## ordered V2In0.5Al0.5C [P-6m2]
DFT-HSE06 results
density of electronic states g(E) within roughly 0.2 eV on either side of the Fermi level: 0.452 states/eV per atom